Sr2AlNbO6 [Fm-3m, no. 225], Ru-on-Al substitution (RuAl), 1 out of 4 / LDA / net spin magnetization integrated over the cell 0.999 Bohr magnetons / maximum site-projected spin moment 0.725 Bohr magnetons
ordered In0.2Al0.8Sb [I-4m2, no. 119], neutral Al self-interstitial (Al_i), 30-site supercell, all Δμ = 0 relative to the elemental phases / PET-OMat-S (machine-learned potential) / formation energy E_f 1.76 eV
CaScTaIr2, (100) surface slab, ~9 Å thick, outermost Ir replaced by Rh / HSE / DOS within ~0.2 eV of E_F 0.462 states/eV per atom / near-E_F spin polarization 11.32 % / maximum site-projected spin moment 0.443 Bohr magnetons
Y8Al [I4/mmm, no. 139], (110) slab, 7.4 Å thin film / GGA-PBEsol / work function φ 3.08 eV
CaGeP2O8 [C2/c] / HSE / calculated largest energy gap near the Fermi level 6.433 eV / calculated energy gap between occupied and unoccupied states 6.433 eV
Au3In4Sb2 [Immm, no. 71], (010) slab, 9.4 Å thin film / r2SCAN+SOC / work function φ 4.50 eV
LaPd4Ge2 [P4_2/mnm, no. 136], (001) slab, 3.9 Å thin film / WC (remark: doubtful) / DOS within ~0.2 eV of E_F 0.922 states/eV per atom
Fe4Pt5Ni [P4/mmm, no. 123], (101) slab, 10.6 Å thin film / GGA-PBEsol / DOS within ~0.2 eV of E_F 0.954 states/eV per atom / near-E_F spin polarization -45.67 % / maximum site-projected spin moment 3.078 Bohr magnetons
Ge2As2Te5 [P-3m1, no. 164], Ir-on-Ge substitution (IrGe), 1 out of 8 / r2SCAN+rVV10 / energy of substitution 0.32 eV
Cs2MoOCl5 [I4mm, no. 107], (100) slab, 14.3 Å thin film / r²SCAN / net spin moment 0.11 μ_B/atom
Cu3InP2O8 [C2/m, no. 12] / GGA-PBEsol / E_form -1.50 eV per atom
4H hexagonal Ag, substitutional As impurity (AsAg) (site 2 of 2), 1 out of 36 / GGA-PBEsol / DOS within ~0.4 eV of E_F 0.285 states/eV per atom
Ba5Ga5Si [P-6m2, no. 187], Sb-on-Si substitution (SbSi), 1 out of 4 / r²SCAN / a 5.928 Å / lattice parameter c 10.89 Å / average distance from the dopant site to its 5 nearest neighbors 3.568 Å / change in cell volume per atom 0.699 %
lime (CaO), In-on-Ca substitution (InCa), 1 out of 27 / BLYP / net spin magnetization integrated over the cell 0.999 Bohr magnetons / maximum site-projected spin moment 0.354 Bohr magnetons
TiNiGe, (110) film, about 8 Å thick (on the ordered crystal's own axes) / HSE / ionization potential (IP) 4.26 eV
infinite-layer BaCuO2, N-on-O substitution (NO), 1 out of 16 / HSE / energy of substitution 4.97 eV
Zr3AlC [Cmcm, no. 63] / HSE (remark: doubtful: it includes the strain energy of another functional's geometry) / E_form -0.72 eV per atom
MoOBr4 [I4, no. 79], neutral Br vacancy (VBr), 30-site supercell, all Δμ = 0 relative to the elemental phases / rVV10 / formation energy E_f 1.42 eV
La4Au6CuAgAl8 [I-42m, no. 121] / SevenNet-0 (machine-learned potential) / Γ-point frequency of the computational cell's topmost phonon branch 279.0 cm^-1 / excess enthalpy over a mechanical mixture of P-4m2 La2Au3AgAl4 and P-4m2 La2Au3CuAl4 -3.227 meV atom⁻¹
TaMoN2 [P-6m2, no. 187], (11-20) slab, 4.3 Å thin film / optB88-vdW (remark: doubtful: it includes the strain energy of another functional's geometry) / E_surf 2.88 J/m²
Ti4NiPt3Ge4 [P-43m, no. 215] / HSE / polycrystalline shear modulus in the Voigt-Reuss-Hill approximation 76.66 GPa / VRH Young's modulus 200.0 GPa / excess enthalpy over a mechanical mixture of F-43m TiPtGe and F-43m TiNiGe 16.02 meV atom⁻¹ / isotropic Poisson ratio (VRH) 0.304 / speed of sound (longitudinal, polycrystalline) 5.411 km/s / transverse elastic wave velocity in the polycrystal 2.869 km/s
Ti2CuH2 [I4/mmm, no. 139], (100) slab, 7.8 Å thin film / OFR2 / work function φ 3.78 eV
La2RuFeSi4 [Amm2, no. 38], neutral Ru vacancy (VRu), 32-site supercell, all Δμ = 0 relative to the elemental phases / r²SCAN (remark: doubtful: it includes the strain energy of another functional's geometry) / formation energy E_f 2.16 eV
CoIn2 [Fddd, no. 70], (010) slab, 9.4 Å thin film / HSE / DOS within ~0.2 eV of E_F 0.275 states/eV per atom / near-E_F spin polarization 20.40 % / maximum site-projected spin moment 1.720 Bohr magnetons